Simulation summary

At the r²SCAN+rVV10 level, C<sub>4</sub>H<sub>6</sub>N<sub>6</sub>O<sub>6</sub> [P-1] shows a valence-band separation E<sub>v1</sub> − E<sub>v2</sub> of 0.19 eV.
At the r²SCAN+rVV10 level, Ca<sub>2</sub>TeI<sub>2</sub> [P-3m1] shows a valence-band separation E<sub>v1</sub> − E<sub>v2</sub> of 0.00 eV.
According to r2SCAN, Rb<sub>3</sub>LaV<sub>2</sub>O<sub>8</sub> [P2<sub>1</sub>/m] has a valence-band separation E<sub>v1</sub> − E<sub>v2</sub> of 0.00 eV.
According to r²SCAN+rVV10, Ba4CaTe5 [R-3m] has a valence-band separation E<sub>v1</sub> − E<sub>v2</sub> of 0.02 eV.
At the r²SCAN+rVV10 level, C11H9F3N4O2 [P-1] shows a valence-band separation E<sub>v1</sub> − E<sub>v2</sub> of 0.02 eV.
At the r2SCAN level, KY(SeO<sub>4</sub>)<sub>2</sub> [C2/m] shows a valence-band separation E<sub>v1</sub> − E<sub>v2</sub> of 0.04 eV.
According to r2SCAN, Pb<sub>4</sub>MgTi<sub>2</sub>WO<sub>12</sub> [I4/mmm] has a valence-band separation E<sub>v1</sub> − E<sub>v2</sub> of 0.17 eV.
According to r²SCAN+rVV10, Tl<sub>5</sub>Te<sub>2</sub>Br [I4/mcm] has a valence-band separation E<sub>v1</sub> − E<sub>v2</sub> of 0.18 eV.
According to r2SCAN, YZrF<sub>7</sub> [P2<sub>1</sub>] has a valence-band separation E<sub>v1</sub> − E<sub>v2</sub> of 0.00 eV.
According to r²SCAN+rVV10, LaAgSe<sub>2</sub> [Pm] has a valence-band separation E<sub>v1</sub> − E<sub>v2</sub> of 0.95 eV.
At the r²SCAN+rVV10 level, C<sub>4</sub>H<sub>10</sub>N<sub>4</sub>O<sub>2</sub> [P2<sub>1</sub>/c] shows a valence-band separation E<sub>v1</sub> − E<sub>v2</sub> of 0.00 eV.
According to r²SCAN+rVV10, K<sub>4</sub>SiS<sub>4</sub> [P4<sub>2</sub>/nmc] has a valence-band separation E<sub>v1</sub> − E<sub>v2</sub> of 0.00 eV.